We ran RPBE//rev-vdW-DF2 on the (210) surface of TiSi (Pnma) (outer planes as cut: Si2/Si2/Ti2/Ti2 at depths of 0.0/1.6/1.8/2.3 Å, axes: 6.5 × 3.6 × 5.0 Å) (remark: not checked against measurements) and found that its specific surface energy (at mid-range chemical potentials) is 1.86 J m⁻².
When an O atom (bonded to 2 In and 1 Zn; 3.48 Å from the defect) at interstitial H (charge +1; as a hydroxyl; nearest metals Zn at 2.4 Å, In at 2.6 Å, In at 2.7 Å, Ga at 2.9 Å and In at 3.4 Å) in amorphous InGaZnO4 with a low mass density of 5.53 g cm⁻³ is calculated with r²SCAN (remark: not checked against measurements; a learned potential made the glass; includes a lasting rearrangement of the glass; without the cell's charged background, about 0.2 eV higher per unit of positive charge; with the core hole its sign may differ), the initial-state O 1s core-level binding energy shift relative to the O average in the defect-free film is -0.23 eV and the initial-state oxygen 1s core-electron binding energy minus that of the same atom without the defect is 0.23 eV.
When the reaction TaBr5* + Al* → TaBr4* + AlBr* on Al-terminated Al3Ta(110) is calculated with rev-vdW-DF2 (remark: the saddle has no imaginary mode on a rigid slab; a lower path, on which other bonds change too, may exist; further bonds break past the saddle), the length of the breaking Ta-Br bond in the transition state is 2.92 Å, the r(Br···Al) of the newly forming bond in the transition structure is 2.52 Å, the Bader charge on the adsorbate in the transition state (net) is -1.85 e and the zero-point vibrational energy correction to the forward reaction barrier is 0.00 eV.
We ran TASK on r²SCAN geometries on Sb-substituted Si3Ge (P-4m2, 3.12% of Ge atoms replaced, dopant density 3.8×10²⁰ cm⁻³) (chemically ordered alloy, periodic neutral impurities, r2SCAN lattice of the undoped host, spin-orbit coupling neglected) (remark: not checked against measurements) and found that its dopant scattering strength for electrons 0.21 eV from the band edge at scattering vector 0.57 Å⁻¹, as rms matrix element times cell volume is 13 eV Å³.
We ran transition-state theory on ωB97M-V//r²SCAN+rVV10 on the reaction O-H* + MoO2Cl2 → O-MoO2Cl* + HCl on 4H-SiC(0001) with 1 ML of OH (one atop each surface Si) (0.98 nm² supercell, gas pressure 10 Pa) (remark: r2SCAN+rVV10 missed its lab check on sticking probabilities; a higher saddle may lie on the way; a lower path may exist; on the hexagonally stacked one of this polytype's two terraces) and found that its log10 of the rate constant of the reverse reaction in s⁻¹ at 250 °C is -0.7.
We ran r²SCAN+rVV10 on lone Mg atom on a substrate-free pristine 1T-SnS2 single layer (remark: not checked against measurements; may not be converged) and found that its trans-sheet penetration energy barrier measured from the as-landed position is 3.43 eV.
When an extra Al atom in amorphous SiOₓ with x = 1.5 (charge 0, mean over cells) is calculated with r²SCAN (remark: the glass is a bond-switching model), the net magnetic moment (spin) before the hop is 1 Bohr magnetons, the nearest-neighbor distance of Al in the initial state of migration is 1.71 Å and the distortion energy of the amorphous matrix in the initial state of migration is 9.53 eV.
When the H-elimination step cyclo[C(CHC)CHCHCHCH]* → cyclo[C(CHC)CCHCHCH]* + H* on an Ru(0001) slab is calculated with RPBE//rev-vdW-DF2 (remark: not checked against measurements), the ΔE of reaction with adsorbates at infinite separation is 0.64 eV.
When the reaction OH* → O* + H* (decomposition of an adsorbed fragment; the group's H moves to a surface N atom that is three or more bonds from its site, and its O atom bonds to a surface Al atom that is two bonds from its site) at two bonded surface atoms (Al-OH and N-H) on otherwise clean AlN(11-20) (simulation box cross-sectional area: 1.07 nm2) is calculated with r²SCAN+rVV10 (remark: charges from the smooth valence density), the transition-state Bader charge of the reacting nitrogen atom is -2.21 e, the transition-state Bader charge of the reacting aluminum atom is 2.38 e, the transition-state Bader charge of the reacting oxygen atom is -1.55 e and the transition-state Bader charge of the reacting hydrogen atom is 0.55 e.
We ran RPBE//r²SCAN+rVV10 on the etch step (*Br)2(*O)3AlBr → the surface without it + AlBr3(g) (AlBr3 leaving; once the site has reacted with 3 HBr) on bare α-Al2O3(0001) slab (simulation box with 1.37 nm² in-plane area) (remark: not checked against measurements; the products lie above the transition state; the saddle covers only part of the step) and found that its reaction barrier is 2.25 eV.
When gaseous MoO2(SiF3)F is calculated with ωB97X-D3(BJ) (remark: a species has a lower, rearranged form), the dipole moment μ is 1.23 D.
We ran r²SCAN on an O atom (bonded to 4 In at 2.15 to 2.23 Å) in amorphous In-Ga-Zn oxide (In:Ga:Zn = 5:1:6) (defect-free, quenched sample 2) (remark: such values missed their lab check; a learned potential made the glass; the sign means little, as η is near 1) and found that its ¹⁷O C_Q is 1.36 MHz and its η_Q is 0.99.
We ran optB88-vdW//rev-vdW-DF2 on the dissociation of adsorbed SiFCH3 into adsorbed SiCH3 and F on the Ni/Si-terminated NiSi(111) surface (remark: not checked against measurements) and found that its ΔE of reaction with adsorbates at infinite separation is -0.73 eV.
When a surface Ni atom (bonded to 6 Al and 4 Ni, and to C of the adsorbate; 0.1 Å below the adsorbate-free surface's top heavy atom) beside intact adsorbed HCOOH on clean (110) surface of NiAl (θ = 1.08 nm⁻²) is calculated with RPBE ΔSCF on r²SCAN+rVV10 geometries (remark: its lab check passed, but had no case like this), the Ni 2p3/2 core-electron binding energy (CEBE) from E_F on a scale anchored to one measured line is 853.08 eV and the binding energy offset of the nickel 2p3/2 photoemission peak from the substrate's own peak is 0.21 eV.
When missing O atom near the interface of amorphous Al2O3 with amorphous InGaZnO4 (d = 1.6 Å from interface 2 into a-InGaZnO4, first shell 2 In / 2 Zn, E_F = E_V (a-InGaZnO4), μ ref. O2 molecule) is calculated with HSE (remark: one site in one model; includes a wider rearrangement of the stack; not converged with the cell's size; a lower structure may be missing; not checked against measurements), the ΔH_f (q = +2) is -1.95 eV.
When As substituting for Si at the Σ5 (310)[001] symmetric tilt grain boundary in fluorite CoSi2 (one solute atom per 0.89 nm²) is calculated with RPBE (remark: not checked against measurements), the energy of the solute at its most stable segregation site minus that on a substitutional site in bulk CoSi2 is -0.68 eV.